Calculated properties

With HSE06, we obtain for AlSe (R3m) a theoretical layer band gap of 2.68 eV.
With r2SCAN+rVV10, we obtain for Y3ScC2 (C2/m, no. 12) a theoretical layer band gap of 0.00 eV.
With HSE06, we obtain for MgCd2Cl6 (C2/m, no. 12) a theoretical layer band gap of 5.64 eV.
Calculations on NiPtSe4 (P2/m, no. 10) with HSE06 yield a theoretical layer band gap of 0.76 eV.